Simulation summary

SiOCH model surface of methylated a-SiO₂ (2.8 Si-CH₃/nm², 1.4 OH/nm²), reaction O-H* + Ru(acac)3 → O-Ru(acac)2* + Hacac (Ru(acac)3 = tris(acetylacetonato)ruthenium) at a full inhibitor layer of bis(dimethylamino)dimethylsilane (bound by SiMe2(NMe2)2 + H* → SiC4H12N* + C2H7N; 0.7 per nm²), 1.45 nm² cell, gas at 10 Pa by transition-state theory on optB88-vdW//r2SCAN+rVV10 (remark: not checked against measurements; crowded by its periodic images; one patch of a glass that a learned potential made; the slab may have a lower form; with estimated vibrations) → log10 of the site-normalized net reaction rate in s⁻¹ at 150 °C, with competing channels neglected -19.2, log10 of the site-normalized net reaction rate in s⁻¹ at 250 °C, with competing channels neglected -16.0, log10 of the site-normalized net reaction rate in s⁻¹ at 350 °C, with competing channels neglected -14.2
amorphous Si3N4 with 4.3 NH2 and 4.3 NH per nm², reaction N-H* + butanal → N-(butanal·H)*, 1.16 nm² cell, gas at 10 Pa by transition-state theory on HSE06-D3(BJ)//r2SCAN+rVV10 (remark: r2SCAN+rVV10 missed its lab check on sticking probabilities; includes a surface proton's move; its edge-sharing tetrahedra may be unusually reactive; one patch of a glass that a learned potential made; the product can fall back, so it assumes a further step that takes 1 s; the slab has a lower form; with estimated vibrations) → log10 of the site-normalized net reaction rate in s⁻¹ at 150 °C, with competing channels neglected -12.5, log10 of the site-normalized net reaction rate in s⁻¹ at 250 °C, with competing channels neglected -12.9, log10 of the site-normalized net reaction rate in s⁻¹ at 350 °C, with competing channels neglected -13.2, log10 of the site-normalized net reaction rate in s⁻¹ at 450 °C, with competing channels neglected -13.3
bare Ru(0001), reaction Hf(OtBu)4 → C16H35HfO4* + H* (by C-H scission; Hf(OtBu)4 = tetrakis(tert-butoxo)hafnium) at a full inhibitor layer of butanethiol (bound by BuSH → C4H9S* + ½ H2; 5.7 per nm²), 1.57 nm² cell, gas at 10 Pa by transition-state theory on rev-vdW-DF2//r2SCAN+rVV10 (remark: not checked against measurements; from a constrained structure, not a true saddle; the final products' energy is unknown; the inhibitors move aside, over an unknown barrier; with estimated vibrations) → log10 of the site-normalized net reaction rate in s⁻¹ at 150 °C, with competing channels neglected -57.4, log10 of the site-normalized net reaction rate in s⁻¹ at 250 °C, with competing channels neglected -47.5, log10 of the site-normalized net reaction rate in s⁻¹ at 350 °C, with competing channels neglected -40.8
amorphous Al2O3 with 7.2 OH per nm², reaction C4H10O3P* + H2 → BuPO3H2 + H* at a full inhibitor layer of butylphosphonic acid (bound by BuPO3H2 + OH* → PC4H10O3* + H2O; 5.4 per nm²), 1.11 nm² cell, gas at 10 Pa by transition-state theory on rev-vdW-DF2//r2SCAN+rVV10 (remark: r2SCAN+rVV10 missed its lab check on layers' densities and losses; a higher saddle may lie on the way; one patch of a glass that a learned potential made; other bonds change too; the loss may only thin the layer; the reference surface relaxed to a lower form; the slab has a lower form) → log10 of the site-normalized net reaction rate in s⁻¹ at 150 °C, with competing channels neglected -18.7, log10 of the site-normalized net reaction rate in s⁻¹ at 250 °C, with competing channels neglected -14.6, log10 of the site-normalized net reaction rate in s⁻¹ at 350 °C, with competing channels neglected -11.8, log10 of the site-normalized net reaction rate in s⁻¹ at 450 °C, with competing channels neglected -9.8
clean W(110), reaction [C2H5S]* + HfCl4 → Cl* + [C2H5S]HfCl3 at a full inhibitor layer of diethyl disulfide (bound by Et2S2 → 2 C2H5S*; 2.7 per nm²), 1.48 nm² cell, gas at 10 Pa by transition-state theory on r2SCAN+rVV10 (remark: not checked against measurements; from a constrained structure, not a true saddle; with estimated vibrations) → log10 of the site-normalized net reaction rate in s⁻¹ at 150 °C, with competing channels neglected -6.4, log10 of the site-normalized net reaction rate in s⁻¹ at 250 °C, with competing channels neglected -4.2, log10 of the site-normalized net reaction rate in s⁻¹ at 350 °C, with competing channels neglected -3.2